Computed values

## gaseous WCl5(NCMe), name: (acetonitrile)pentachlorotungsten
ωB97X-D3(BJ) results
θ_max(Cl–W–N): 180 degrees

## anion dissociation (GeHF⁻ → GeF⁻ + H, gas phase)
ωB97M-V//ωB97X-D3(BJ) results
remark: not checked against measurements
0 K dissociation energy: 2.79 eV